With PBEsol, we obtain for the band of the rock of CH3 bonded to Si (the higher in wavenumber of 2 such; 4 modes per cell) at the reacting site after the step O-H* + SiMe3(NC4H8) → O-SiMe2(NC4H8)* + CH4 on α-cristobalite SiO2(101) surface with 4.9 single silanol groups per nm² (1.6 nm² per periodic cell) (remark: not checked against measurements; the product may have lower forms; rough, from few k-points) an absolute IR intensity A per cell (E ∥ surface, both directions summed) of 330 km/mol.
With r²SCAN+rVV10, we obtain for the band of the bend of OH bonded to Si (4 modes per cell) at the reacting site after the step O-H* + SiMe3(NMe2) → O-SiMe3* + HNMe2 on silicon (111) surface terminated with one OH group per outermost atom (1.2 nm² per periodic cell) (remark: not checked against measurements; an idealized termination; the product may have lower forms) an absolute IR intensity A per cell (E-field perpendicular to the surface) of 90 km/mol.